First-principles data

Ruddlesden-Popper Ba4Zr3O10 ((001) film at 0% biaxial strain, space group Cmce, the ideal Ruddlesden-Popper cell's axes a ≤ b, single domain at 0 K and fixed strain) was studied in GGA-PBEsol (remark: not checked against measurements; its symmetry isn't settled), where its minimum eigenvalue of the total (electronic + ionic) dielectric tensor equals 30.3, its second-largest principal static dielectric constant equals 48.3 and its largest principal static dielectric constant equals 58.5.
a rutile TiO2 supercell (16 formula units) with 1 Bi and 1 Ta substituting for Ti atoms (lowest-energy configuration found, relaxed to zero stress, space group P1, ideal rutile axes with a ≤ b, single domain at 0 K and constant strain) was studied in r²SCAN+rVV10 with PBEsol's Born charges and ε∞ (remark: this method missed its lab check; the rutile cell can't hold a distortion that may lower it; a very soft mode makes the permittivity uncertain along one axis; functionals disagree on how polar it is; the cell is polar, so this may be a frozen ferroelectric's response; undoped rutile TiO2 comes out much too soft), where its minimum eigenvalue of the total (electronic + ionic) dielectric tensor equals 154, its second-largest principal static dielectric constant equals 224 and its largest principal static dielectric constant equals 530.
Within r²SCAN+rVV10 with PBEsol's Born charges and ε∞, perovskite CaTiO3 with 1 K for Ca and 1 Ta for Ti in 8 formula units (one quasi-random cell, stress-free, space group P1, pseudocubic axes a ≤ b ≤ c, single domain at 0 K and fixed strain) (remark: this method missed its lab check; the perovskite cell's tilts and polarity may come from its cation order; the cell is polar, so this may be a frozen ferroelectric's response; r2SCAN+rVV10 overestimates undoped CaTiO3's permittivity) is found to have a minimum eigenvalue of the total (electronic + ionic) dielectric tensor of 89.3, a second-largest principal static dielectric constant of 202 and a largest principal static dielectric constant of 239.
Within GGA-PBEsol, Ruddlesden-Popper-type Sr5Hf4O13 (stress-free, space group Cmc2_1, ideal Ruddlesden-Popper cell axes a ≤ b, single domain at 0 K and fixed strain) (remark: not checked against measurements) is found to have a minimum eigenvalue of the total (electronic + ionic) dielectric tensor of 21.9, a second-largest principal static dielectric constant of 25.9 and a largest principal static dielectric constant of 31.8.
Within LDA, Ruddlesden-Popper Sr4Ti3O10 with 1 La for Sr and 1 Na for Sr in 2 formula units (lowest arrangement found, stress-free, space group P1, the ideal Ruddlesden-Popper cell's axes a ≤ b, single domain at 0 K and fixed strain) (remark: the same calculation in r2SCAN+rVV10 missed its lab check; the Ruddlesden-Popper cell can't hold tilts that may lower it; the cell is polar, so this may be a frozen ferroelectric's response) is found to have a minimum eigenvalue of the total (electronic + ionic) dielectric tensor of 26.0, a second-largest principal static dielectric constant of 108 and a largest principal static dielectric constant of 130.
rocksalt MgO with 2 Hf_Mg and 2 V_Mg per 16 f.u. (most stable ordering found, relaxed to zero stress, space group C2/m, pc axes ordered a ≤ b ≤ c, single domain at 0 K, clamped lattice) was studied in LDA (remark: the same calculation in r2SCAN+rVV10 missed its lab check; r2SCAN+rVV10 misses the rise in permittivity seen in real (Be,Mg)O films), where its minimum eigenvalue of the total (electronic + ionic) dielectric tensor equals 9.63, its second-largest principal static dielectric constant equals 12.9 and its largest principal static dielectric constant equals 14.1.
a rutile TiO2 supercell (16 formula units) with 2 In and 1 W substituting for Ti atoms (lowest-energy configuration found, relaxed to zero stress, space group P1, ideal rutile axes with a ≤ b, single domain at 0 K and constant strain) was studied in r²SCAN+rVV10 with PBEsol's Born charges and ε∞ (remark: this method missed its lab check; the rutile cell can't hold a distortion that may lower it; undoped rutile TiO2 comes out much too soft), where its minimum eigenvalue of the total (electronic + ionic) dielectric tensor equals 58.6, its second-largest principal static dielectric constant equals 133 and its largest principal static dielectric constant equals 208.